Simulation summary

Si [Fd-3m], ordered alloy with Sb on 1 of 16 Si sites, neutral Si15Sb cell of symmetry F-43m, in tension along [111], other stresses relaxed; RPBE; true stress at 15% tensile strain: 13.8 GPa; true stress at 17.5% tensile strain: 13.9 GPa; true stress at 18.8% tensile strain: 13.7 GPa; true stress at 19.4% tensile strain: 13.6 GPa; true stress at 19.7% tensile strain: 13.4 GPa; true stress at 20% tensile strain: 13.3 GPa
h-BN-like AlN with 83.3% Ga substitution on the cation sublattice, layers constrained to be planar, fully relaxed, single Ga₄₀Al₈N₄₈ SQS; r²SCAN+rVV10; mean atomic charge of Ga from Bader analysis: 1.71 e; mean atomic charge of Al from Bader analysis: 2.52 e; mean atomic charge of N from Bader analysis: -1.84 e
H-transfer step from adsorbed CHNHCHC to the Ni(111) surface, CHNHCHC* → CCHNHC* + H*; RPBE//rev-vdW-DF2; activation barrier relative to the adsorbed reactant: 0.48 eV
methylated amorphous SiO₂ as a model for SiOCH, with 2.8 Si–CH₃ nm⁻² and 1.4 OH nm⁻², reaction O-H* + hexyne → O-(hexyne·H)* (hexyne = 3-hexyne), lateral cell area: 1.45 nm²; r²SCAN+rVV10 (remark: one patch of a glass that a learned potential made; the slab may have a lower form); Bader atomic charge of the O atom taking part in the reaction, at the transition state: -1.51 e; Bader atomic charge of the H atom taking part in the reaction, at the transition state: 0.37 e
Ir (iridium) [No. 225], (335) facet, vicinal to (111), no surface reconstruction; GGA-PBEsol (remark: not checked against measurements); surface energy γ: 3.06 J/m²
Ni5Al3 [Cmmm], interstitial O, with the a axis shorter than b; RPBE (remark: not checked against measurements); E_f − E_f,min for O sites, Ni-rich limit bounded by zero native defect formation energy: 0.44 eV; E_f − E_f,min for O sites, Al-rich limit bounded by zero native defect formation energy: 0.77 eV; defect formation energy relative to the lowest-energy O site, with chemical potentials halfway between their extremes: 0.61 eV
clean ruthenium (0001) surface, reaction [C5H14NSi]* + HfCpCl3 → Cl* + [C5H14NSi]Hf(C5H5)Cl2* (HfCpCl3 = trichloro(cyclopentadienyl)hafnium) at a full inhibitor layer of (dimethylamino)trimethylsilane (bound by SiMe3(NMe2) → SiC5H14N* + ½ H2; 1.9 per nm²), lateral cell area: 1.57 nm²; r²SCAN+rVV10 (remark: not checked against measurements; an unconfirmed saddle); transition-state level, with the zero of energy at the separated reactants: 0.56 eV; activation energy from the adsorbed state: 1.06 eV
heterostructure of monolayer HfSe₂ on polar monolayer CuInP₂Se₆, HfSe₂(√3×√3)/polar layer(1×1), interlayer twist 30°, polar layer strained to commensurability, its Cu-free face at the interface, its dipole away from the interface; HSE06 on r²SCAN+rVV10 geometries (remark: not checked against measurements); computed E_gap: 1.28 eV
Cl_O in a-Ga₂O₃, at an O site with original Ga–O bond lengths of 1.83, 1.91 and 1.92 Å, EF at the CBM, referenced to ½Cl₂ and ½O₂; r²SCAN (remark: a learned potential made the glass; not checked against measurements; one site in one model); ΔEf (charge +1): 2.83 eV
tetragonal BTO [No. 99], H replacing O, substitutional site 1b, coordination number 2 with Ti ligands, mean bond length at the site 2.05 Å; DD-RSH-CAM (remark: the perfect host is probably unstable at 0 K; a further charge may be stable; this method missed its lab check); highest stable charge q: 1 e; lowest stable defect charge state: 0.00 e
W impurity at the Σ5 (310)[001] symmetric tilt grain boundary in face-centered cubic Rh, solute replacing Rh at 2.9 Å from the GB plane, coverage of 1 atom per 0.91 nm²; r²SCAN (remark: this method missed its lab check); segregation energy ΔE_seg from a bulk Rh substitutional site (negative if bound): 0.05 eV
ZnTe (zinc telluride) [No. 216], Cr interstitial; HSE (remark: the guest may have taken a host atom's site); Cr–Zn nearest-neighbour bond length for charge 0: 2.50 Å
N₂ on pristine freestanding graphene, adsorbed as the whole molecule, 0.77 per square nanometre; r²SCAN+rVV10; E_def,surf: 0.00 eV; deformation energy of the adsorbate: 0.00 eV; adsorbate-slab interaction energy, excluding deformation energies: -0.12 eV; non-local dispersion part of the adsorption energy: -0.08 eV; ΔE_ZPE on adsorption: 0.01 eV; highest-frequency harmonic mode of the adsorbate: 2422 1/cm
amorphous In-Ga-Zn oxide (In:Ga:Zn = 5:1:6), In atom (bonded to 7 O; 3.93 Å from the defect) at an O vacancy (charge +2; the missing O was bonded to 1 In and 3 Zn; nearest metals Zn at 2.0 Å, In at 2.3 Å, Zn at 2.4 Å, Zn at 2.5 Å and In at 3.6 Å); HSE06 on r²SCAN geometries (remark: such values missed their lab check, which had only other elements; a learned potential made the glass); indium-115 quadrupolar coupling C_Q: 223 MHz
Si-terminated C54-TiSi₂(111) slab with one Ag-for-Si substitution in its top atomic layer, lattice parameters a < b < c, Ag moves off the lattice site on relaxation; rev-vdW-DF2 (remark: the clean surface is partly reconstructed); height of Ag relative to the top atomic plane of the clean surface: 0.55 Å; off-site relaxation distance of silver: 1.09 Å; nearest Ag–Ti separation: 2.78 Å; nearest Ag–Si separation: 2.93 Å; Ag Bader charge: -0.28 e; maximum host-atom displacement Δr_max: 0.22 Å
a-InGaZnO₄ obtained at a quenching rate of 3 K ps⁻¹, O atom (bonded to 1 In, 1 Ga and 2 Zn at 1.82 to 2.32 Å), pristine, quenched model 5; r²SCAN (remark: such values missed their lab check; a learned potential made the glass); C_Q(¹⁷O): 4.03 MHz; EFG asymmetry parameter η: 0.55
Zn adatom on a free-standing 1T-ZrS₂ monolayer with a nearest-neighbour S divacancy across the layer, one vacancy in the top and one in the bottom face; HSE06+rVV10 on r²SCAN+rVV10 geometries (remark: the same calculation in r2SCAN+rVV10 missed its lab check; the empty opening is metastable); binding energy at the most stable site, relative to the free atom (positive = bound): 1.00 eV; energy at the top of the pass-through barrier, relative to the atom far from the sheet: -0.14 eV; ΔE_min (ref. adatom on pristine sheet): -0.93 eV; energy change from an adatom on the pristine sheet to the transition state for crossing the sheet: -0.07 eV
H-transfer step from adsorbed CH₃O to the Mo(110) surface, CH₃O* → HCHO* + H*; harmonic transition-state theory on r²SCAN+rVV10//rev-vdW-DF2 (remark: the same calculation in rev-vdW-DF2 missed its lab check on barriers); base-10 logarithm of the forward reaction rate constant in s⁻¹ at 200 °C: 5.0; base-10 logarithm of the forward reaction rate constant in s⁻¹ at 300 °C: 6.3; base-10 logarithm of the forward reaction rate constant in s⁻¹ at 400 °C: 7.3; 300 °C reverse rate constant per site at unit coverages, log10(k/s⁻¹): 2.6
bare NiAl(110) surface, C atom (bonded to 3 H and Si; one of 2 alike) of intact adsorbed SiMe2(NMe2)2, adsorbed at an areal density of 1.08/nm²; r²SCAN on r²SCAN+rVV10 geometries (remark: the hole is probably overscreened in this small cell); net Bader charge of the core-ionized carbon atom, core-hole charge included: -1.46 e; adsorbate's uptake of Bader electrons in response to core ionisation (overstates the charge transfer): 0.40
otherwise H-covered Si(001)-2×1, reaction AsH3(g) → AsH2* + H* (dissociative adsorption) at the two atoms of one dimer (bare Ge and bare Ge), 2.36 nm² cell; r²SCAN+rVV10; As-Ge bond length of the newly formed bond in the product: 2.44 Å; H-Ge bond length of the newly formed bond in the product: 1.54 Å
Ni(CH3C(O)CHC(CH2)O)(acac) adsorbed on Ni/Si-terminated NiSi(111), acac: acetylacetonate; rev-vdW-DF2 (remark: this method missed its lab check; close to its periodic image, so may depend on the cell's size); formation energy taking Ni(s), CH₄(g), H₂O(g) and H₂(g) as the reference states: 7.43 eV
dissociation of adsorbed CH₂CCCHCHC into adsorbed CHCCCHCHC and H on the Al/Ir-terminated IrAl(110) surface; harmonic transition-state theory on RPBE//rev-vdW-DF2; base-10 logarithm of the forward reaction rate constant in s⁻¹ at 200 °C: 0.7; base-10 logarithm of the forward reaction rate constant in s⁻¹ at 300 °C: 2.9; base-10 logarithm of the forward reaction rate constant in s⁻¹ at 400 °C: 4.5; 300 °C reverse rate constant per site at unit coverages, log10(k/s⁻¹): 3.0
gas-phase reaction SiMe3(OEt) + H2O → SiMe2(OH)(OEt) + CH4; ωB97M-V//PBE0-D3(BJ); ΔH_rxn at 298 K: -113.1 kJ/mol; Gibbs free energy of reaction at 298 K and 1 bar: -111 kJ/mol; Gibbs free energy of reaction at 500 K and 1 bar: -109 kJ/mol; Gibbs free energy of reaction at 700 K and 1 bar: -108 kJ/mol
RuAl (ruthenium aluminide) [No. 221], under (112)[-1-11] shear, all other stress components relaxed; GGA-PBEsol; true shear stress at a shear strain of 21%: 15.9 GPa
polar orthorhombic (Pca21) ZrO₂ with La on 6.25% of the cation sites and Nb on 6.25% of the cation sites, (001) film, εxx = εyy = 0%, single SQS cell (Zr₂₈La₂Nb₂O₆₄); HSE06 on r²SCAN+rVV10 geometries (remark: not checked against measurements); computed E_gap (counting any defect levels): 4.63 eV
4H-SiC [P63mc], W on C's site, 4H polytype, hexagonal (h) C site, neutral, W relaxed off the site, like an interstitial beside a vacancy, 1e20 defects/cm³, averaged over directions; PBEsol (partly with r²SCAN force constants) + T-matrix and Boltzmann transport (remark: the same calculation in r2SCAN missed its lab check; from a small supercell, whose images affect the defect strongly); κ_lat at 300 K with the defects modeled as pure mass disorder: 127 W m-1 K-1; phonon thermal conductivity at 300 K with defect-induced force-constant changes but no mass difference: 199 W m-1 K-1
YRh₃B₂ [No. 191], crystal structure from r2SCAN; HSE; ballistic conductance per unit area across the (0001) plane: 0.982 ×10¹⁵ S/m²; ballistic conductance per unit area across the (10-10) plane: 0.330 ×10¹⁵ S/m²; ballistic conductance per unit area across the (11-20) plane: 0.335 ×10¹⁵ S/m²; ballistic conductance per unit area across the (10-11) plane: 0.840 ×10¹⁵ S/m²
amorphous ternary oxide containing gallium and zinc in a mole ratio of 1 to 5, Zn atom (with a share of the trapped electrons; neighbours O at 1.97, 1.97 and 2.17 Å; nearest metal Zn at 2.53 Å; 2.25 Å from the defect) at an O vacancy (charge 0; the missing O was bonded to 4 Zn; nearest metals Zn at 1.5 Å, Zn at 1.6 Å, Zn at 2.3 Å, Zn at 2.4 Å and Zn at 3.6 Å); LAK on r²SCAN geometries (remark: such values missed their lab check; a learned potential made the glass); ⁶⁷Zn quadrupole coupling C_Q (eQV_zz/h): 17.2 MHz; EFG asymmetry parameter η: 0.75
the gas-phase dissociative ionization e⁻ + SiH(NH2) → SiH + NH2⁺ + 2 e⁻; ωB97M-V//ωB97X-D3(BJ) (remark: not checked against measurements); minimum energy thermochemically required for the reaction at 0 K: 15.69 eV
the aqueous cleavage of the Si-Si bond of Si(SiH3)(OH)2-SiH3 (a cluster model of silicon) by F⁻ with NH4⁺, 3 further explicit waters, etchant at 1 mol/L, its parts already together, an alternative to the lowest path found, associative path; PBE0-D3(BJ)/SMD//B3LYP-D4 (remark: this method missed its lab check); free energy of activation ΔG_act (25 °C, max. rise from reactants or any prior minimum): 51.5 kJ/mol
bare (100)-oriented TiN relative to amorphous Si₃N₄ with surface group densities of 4.3 nm⁻² for NH₂ and 4.3 nm⁻² for NH, initial uptake of bis(cyclopentadienyl)ruthenium after the inhibitor bis(dimethylamino)dimethylsilane (100 Pa; a full layer wherever it stays), precursor partial pressure 10 Pa; transition-state theory on rev-vdW-DF2//r²SCAN+rVV10 (no better than guessing on published processes) (remark: this method missed its lab check on sticking probabilities; first steps on ideal surfaces, not a film's selectivity; one patch of a glass that a learned potential made; the limits are for a further step that takes 1 s or no time; the slab has a lower form; this approach missed its lab check on selectivity; uptake on TiN(100) is rough); lower limit of log10 of the uptake rate on TiN(100) over that on Si₃N₄ at 150 °C: 11.9; lower limit of log10 of the uptake rate on TiN(100) over that on Si₃N₄ at 250 °C: 9.8; lower limit of log10 of the uptake rate on TiN(100) over that on Si₃N₄ at 350 °C: 8.4; upper estimate of the log10 relative uptake rate, TiN (100) versus Si₃N₄, at 150 °C: 16.9; upper estimate of the log10 relative uptake rate, TiN (100) versus Si₃N₄, at 250 °C: 13.9; upper estimate of the log10 relative uptake rate, TiN (100) versus Si₃N₄, at 350 °C: 11.8
amorphous In-Ga-Zn oxide (In:Ga:Zn = 1:2:1), Zn atom (neighbours O at 1.92, 1.95, 2.11 and 2.34 Å; H at 1.78 Å; nearest metal In at 3.22 Å; 1.78 Å from the defect) at interstitial H (charge 0; as H on metal; nearest metals Zn at 1.8 Å, Ga at 2.5 Å, Ga at 2.9 Å, Ga at 3.0 Å and Ga at 3.1 Å); r²SCAN (remark: a learned potential made the glass; this form is never the stable one in HSE06); integrated s spin density within the atom's PAW sphere: -0.004 electrons; p-projected spin density integrated over the atomic PAW sphere: 0.016 electrons; net spin of d character in the atom's projector augmented-wave sphere: 0.051 electrons